Simulation summary

r²SCAN run on Sc2ZnSnO6 (R3), +1% uniaxial strain along [0001] finished: a = 5.292 angstrom, c-axis lattice parameter = 14.41 angstrom, mass density = 5.272 g cm⁻³, mean nearest-neighbour (NN) spacing = 2.035 angstrom, minimum distance from Sn to its nearest neighbors = 2.030 angstrom, longest Sn bond length in the first coordination shell = 2.137 angstrom